When an O atom (bonded to 1 In and 2 Ga; 2.46 Å from the defect) at interstitial H (charge -1; as H on metal; nearest metals Ga at 1.7 Å, In at 2.3 Å, Ga at 2.5 Å, Ga at 2.6 Å and Zn at 3.1 Å) in amorphous InGaZnO4 (cooled at 270 K/ps) is calculated with HSE06 on r2SCAN geometries (remark: such values missed their lab check; a learned potential made the glass; usually not the lowest form at this charge), the ¹⁷O quadrupole coupling C_Q (eQV_zz/h) is 6.34 MHz.